* H₅NCl₂ in #44, at 8 GPa: HSE06+BSE lowest direct exciton binding energy 1.272 eV, E_opt (first bright exciton) 6.496 eV, BSE refractive index at 589 nm 1.806
* ordered Zn₀.₇₅Cd₀.₂₅O₂ in #148: HSE06+BSE lowest direct exciton binding energy 0.973 eV, E_opt (first bright exciton) 3.303 eV, BSE refractive index at 589 nm 1.955
* scheelite ZrGeO₄: HSE06+BSE lowest direct exciton binding energy 0.493 eV, E_opt (first bright exciton) 5.451 eV, BSE refractive index at 589 nm 2.189
* CsCuC₂ in #131, +0.75% uniaxial strain along [110]: HSE06+BSE lowest direct exciton binding energy 0.712 eV
* isokite (CaMgPO₄F), +3.38% shear strain between [100] and [010]: HSE06+BSE lowest direct exciton binding energy 1.031 eV, BSE refractive index at 589 nm 1.700 [observed: unstrained CaMgPO4F (isokite, C2/c): refractive index 1.594 (at 589 nm, monoclinic)]
* RbCN in #59: HSE06+BSE lowest direct exciton binding energy 3.387 eV, E_opt (first bright exciton) 3.756 eV, BSE refractive index at 589 nm 1.556
* Sc₂LuAlO₆ in #148: HSE06+BSE (remark: doubtful) lowest direct exciton binding energy 0.883 eV, E_opt (first bright exciton) 5.530 eV, BSE refractive index at 589 nm 2.079
* CaGeSeO₆ in #149: G0W0+BSE lowest direct exciton binding energy 1.578 eV, E_opt (first bright exciton) 4.740 eV, BSE refractive index at 589 nm 1.858